Simulation summary

At the GGA-PBEsol level, Cu₃SbS₄ (#31) shows an average DOS within approximately ±0.4 eV of the Fermi level of 0.335 states/eV per atom. According to r²SCAN, a (010) slab of Mg₂Cd₂S₃Se (#8) (10.3 Å thick) has a calculated direct band gap of 2.710 eV. At the PET-OMAD-S (machine-learned potential) level, Si substituting for Sn in Be2Sn2P3As (C2) (1 in 12) shows an energy of substitution of -0.32 eV. According to WC, Rb3KC4O4 (Amm2) (remark: doubtful: it includes the strain energy of another functional's geometry) has a formation energy from the elements of -0.83 eV per atom. At the HSE06 level, Al_Ge (next to 3 Ge and 1 Sn) in Sn₅Ge₃Si₄ (#156) (1/9 substitution) (remark: doubtful) shows an energy of substitution of -0.08 eV. According to rSCAN, Lu_Sr in SrPdBi₂O₆ (#146) (1/4 substitution) has a net spin magnetic moment per cell of 0.928 μ_B and a highest spin magnetic moment among all atomic sites of 0.196 μ_B. At the GGA-PBEsol level, Rb₄CdP₂ (#166) shows a formation energy from the elements of -0.31 eV per atom. According to r2SCAN+D3(BJ), In_Mo in TaWMo₂Se₈ (#44) (1/4 substitution) has a cell length a of 3.411 angstrom, a b-axis length of 25.65 angstrom, a lattice parameter c of 5.918 angstrom, a mean distance between the dopant and its 6 nearest neighbours of 2.680 angstrom and a change in cell volume per atom of 3.594 %. According to BEEF-vdW, Sb_Se in P₂Se (#11) (1/8 substitution) has an energy of substitution of 0.71 eV. According to rev-vdW-DF2, BaSrAs₄F₁₆ (#12) has a formation energy from the elements of -2.64 eV per atom. At the LDA level, a (010) slab of Y₂PtSi (#38) (9.9 Å thick) shows a calculated band gap E_g of 0.00 eV. According to GGA-PBEsol, the (110) surface of CrCoB (Fmmm) (7.1 Å film) (remark: doubtful) has a work function of 4.44 eV.